Computed values

Q: What does r2SCAN+rVV10 give for triclinic cesium bismuth bromide CsBi2Br7 (P-1)?
A: The elastic stiffness C24 is 0.6 GPa, the elastic stiffness C25 is -0.5 GPa, the elastic stiffness C26 is -1.1 GPa, the elastic stiffness C34 is 0.8 GPa, the elastic stiffness C35 is -1.0 GPa and the elastic stiffness C36 is -0.9 GPa.

Q: What does r2SCAN give for iridarsenite (iridium diarsenide)?
A: The elastic stiffness C46 is -28.7 GPa.

Task: estimate the r2SCAN+rVV10 result for triclinic C10H12Cl2CuN4O2 (P-1).
Answer: elastic stiffness C45 3.1 GPa, elastic stiffness C46 1.7 GPa and elastic stiffness C56 0.7 GPa

Q: What does r2SCAN give for LaZrAs2 (R-3m)?
A: The elastic stiffness C11 is 161 GPa, the elastic stiffness C12 is 47.6 GPa, the elastic stiffness C13 is 70.6 GPa, the elastic stiffness C33 is 156 GPa, the elastic stiffness C44 is 78.9 GPa and the elastic stiffness C14 is 28.3 GPa.

Task: estimate the r2SCAN+rVV10 result for monoclinic Cu2Mg2(PO4)2(OH)2·5H2O (C2/c).
Answer: elastic stiffness C11 108 GPa, elastic stiffness C12 48.7 GPa, elastic stiffness C13 41.0 GPa, elastic stiffness C22 117 GPa, elastic stiffness C23 61.9 GPa and elastic stiffness C33 141 GPa

Task: estimate the r2SCAN result for Tl2CaO4 (Cmcm).
Answer: elastic stiffness C44 47.2 GPa, elastic stiffness C55 30.9 GPa and elastic stiffness C66 49.5 GPa

Q: What does r2SCAN give for orthorhombic SrGe (strontium monogermanide) (Cmcm)?
A: The elastic stiffness C11 is 89.6 GPa, the elastic stiffness C12 is 24.9 GPa, the elastic stiffness C13 is 21.2 GPa, the elastic stiffness C22 is 70.7 GPa, the elastic stiffness C23 is 13.6 GPa and the elastic stiffness C33 is 103 GPa.

Q: What does r2SCAN give for tetragonal NbNi12Al3 intermetallic (P4/mmm)?
A: The elastic stiffness C11 is 300 GPa, the elastic stiffness C12 is 161 GPa, the elastic stiffness C13 is 169 GPa, the elastic stiffness C33 is 284 GPa, the elastic stiffness C44 is 148 GPa and the elastic stiffness C66 is 141 GPa.

Q: What does r2SCAN+rVV10 give for triclinic C20H6F8N6O6 (P-1)?
A: The elastic stiffness C44 is 11.8 GPa, the elastic stiffness C55 is 6.2 GPa, the elastic stiffness C66 is 5.9 GPa, the elastic stiffness C14 is -0.4 GPa, the elastic stiffness C15 is -1.2 GPa and the elastic stiffness C16 is -1.9 GPa.

Q: What does r2SCAN give for monoclinic BiMnS2Br (C2/m)?
A: The elastic stiffness C46 is 7.2 GPa.

Task: estimate the r2SCAN+rVV10 result for orthorhombic strontium magnesium bismuth antimonide Sr2MgBiSb (Cmc2_1).
Answer: elastic stiffness C11 79.5 GPa, elastic stiffness C12 26.0 GPa, elastic stiffness C13 23.8 GPa, elastic stiffness C22 59.7 GPa, elastic stiffness C23 22.6 GPa and elastic stiffness C33 32.6 GPa

Task: estimate the r2SCAN+rVV10 result for monoclinic C13H14Cl2N2Zn (P2_1/m).
Answer: elastic stiffness C44 1.5 GPa, elastic stiffness C55 4.2 GPa, elastic stiffness C66 5.1 GPa, elastic stiffness C15 -0.2 GPa, elastic stiffness C25 -2.6 GPa and elastic stiffness C35 3.3 GPa

Q: What does r2SCAN give for cubic cerium iridium silicide CeIrSi (P2_13)?
A: The elastic stiffness C11 is 128 GPa, the elastic stiffness C12 is 106 GPa and the elastic stiffness C44 is 24.9 GPa.

Q: What does r2SCAN give for V3Mo2Cr2 (C2/m)?
A: The elastic stiffness C44 is 73.0 GPa, the elastic stiffness C55 is 86.2 GPa, the elastic stiffness C66 is 60.8 GPa, the elastic stiffness C15 is -35.3 GPa, the elastic stiffness C25 is 19.8 GPa and the elastic stiffness C35 is 30.0 GPa.

Task: estimate the r2SCAN+U result for rhombohedral bismuth iron fluoride BiFeF6 (R-3).
Answer: elastic stiffness C15 -10.5 GPa

Q: What does r2SCAN give for monoclinic InMo2O7F (P2/c)?
A: The elastic stiffness C11 is 157 GPa, the elastic stiffness C12 is 47.4 GPa, the elastic stiffness C13 is 41.5 GPa, the elastic stiffness C22 is 214 GPa, the elastic stiffness C23 is 110 GPa and the elastic stiffness C33 is 218 GPa.